Task: estimate the r²SCAN result for a random alloy of CaLuAlO4 (Pnma).
Answer: mean nearest neighbour distances (Lu–O) 2.20 Å and mean nearest neighbour distances (Al–O) 1.99 Å

Task: estimate the r2SCAN+U result for a random mixed crystal of Ni₁.₅Zn₁.₅V₂O₈ (Cmce, orthorhombic).
Answer: mean nearest neighbour distances (Ni–O) 2.06 Å and mean nearest neighbour distances (Zn–O) 2.09 Å

Task: estimate the r²SCAN result for a random mixed crystal of AlₓTi₁₋ₓN (x = 0.938) (P6₃mc, hexagonal).
Answer: mean nearest neighbour distances (Al–N) 1.89 Å and mean nearest neighbour distances (Ti–N) 2.01 Å

Q: What does r²SCAN give for a random mixed crystal of Zr₂Se₀.₅S₀.₅ (Pnnm, orthorhombic)?
A: The mean nearest neighbour distances (Zr–Se) is 2.77 Å and the mean nearest neighbour distances (Zr–S) is 2.72 Å.